Simulation summary

BaLa3Al8 [P3m1] by r2SCAN+SOC -> ΔH$_f$ -0.43 eV/atom
Ag$_2$CdSiSe$_4$ [I$\bar{4}$2m, tetragonal] by LDA -> ΔH$_f$ -0.29 eV/atom
CaMg2S3 [P-3m1] by r2SCAN -> ΔH$_f$ -1.91 eV/atom
MgCd2HgS4 [Pm] by r2SCAN -> ΔH$_f$ -0.88 eV/atom
CrNi$_4$ [I4/m, tetragonal] by r2SCAN (remark: doubtful: a missing or small moment may come from starting with too little spin, or none) -> ΔH$_f$ 0.09 eV/atom
Ag$_3$Al$_2$GaSe$_6$ [C2, monoclinic] by LDA -> ΔH$_f$ -0.48 eV/atom
SrCu$_2$Ga$_3$ [P6/mmm, hexagonal] by HSE06 (remark: doubtful: it includes the strain energy of another functional's geometry) -> ΔH$_f$ -0.32 eV/atom
Zn$_3$WN$_4$ [I$\bar{4}$2m, tetragonal] by PBEsol -> ΔH$_f$ -0.33 eV/atom
ordered Ca$_2$ZnSb$_{0.5}$As$_{0.5}$Bi [Cm, monoclinic] by r2SCAN+D3(BJ)-ATM -> ΔH$_f$ -0.93 eV/atom
Pb$_3$SiGe$_4$ [R3m, rhombohedral] by HSE06 -> ΔH$_f$ 0.26 eV/atom
ordered Ta$_{0.5}$Nb$_{0.5}$Au [P4/mmm, tetragonal] by TPSS -> ΔH$_f$ -0.07 eV/atom
Li$_2$LaAlTe$_4$ [P2/m, monoclinic] by PET-MAD-S 1.6 (machine-learned potential) -> ΔH$_f$ -1.10 eV/atom